Calculated properties

HSE12 predicts that Ga4PN2Sb (P-4m2) has a lowest optical phonon at the zone centre (negative if imaginary) of 54.27 cm⁻¹.
HSE06+D3(BJ) gives Ga2Mg2Se3Te2 (P-3m1) (on the lattice of Mg2Al2Se3Te2) a calculated band gap of 1.8 eV.
hybrid DFT (HSE06) predicts that CuPd7 (Fm-3m) (remark: without LO-TO splitting) has a top optical phonon of 235 cm-1.
AM05 predicts that HfCa2S4 (I4/mmm) (remark: without LO-TO splitting) has a top optical phonon of 406 cm-1.
DFT (PBEsol) gives Al2RuW (Ama2) a bulk modulus of 196 GPa.
PET-MAD-S 1.6 (machine-learned potential) predicts that In4NAs2P (P3m1) (remark: without LO-TO splitting) has a top optical phonon of 516 cm-1.
r2SCAN+SOC gives RuZr2Ti (I4/mmm) a volume of 19 Å³/atom.
BEEF-vdW predicts that Cd2GeSiAs4 (I-42m) has an energy of formation of 0.0 eV/atom.
DFT-LDA predicts that TiTaNb2Si2 (Immm) (remark: doubtful: it includes the strain energy of another functional's geometry) has an energy of mixing from NbTiSi and NbTaSi in the I4/mmm structure of -11.65 meV/atom.
LDA (VWN) predicts that PtTe5 (Cmmm) has a density of states within about 0.2 eV of the Fermi level of 0.299 states/eV per atom.
DFT (r2SCAN) predicts that InAg2Ta (P4mm) has a phonon-limited resistivity at 300 K of 16 μΩ cm.
HSE06+D3 gives GeH3Cl (Cmc21) (at 3 GPa) a longest distance from H to its first shell of neighbours of 1.507 Å and a change in volume of -21.17 %.